DFT results

compound, space group, method, heat of formation [eV atom⁻¹]
In4Ga3N7, P31, r²SCAN, -0.29